Computed values

ωB97M-V/SMD//B3LYP-D4 predicts that the aqueous oxidation of the Ge-Ge bond of GeH3-GeH3 (a cluster model of germanium) by peracetic acid (3 further explicit waters, etchant at 1 mol/L, one-step oxidation) (remark: this method missed its lab check; probably too high, as this functional overestimates saddles with a long O-O bond) has a ΔG‡ relative to separated reactants for 2 Ge-O bonds forming, Ge-Ge bond breaking, O-O bond breaking and H transfer, 25 °C of 153.6 kJ/mol.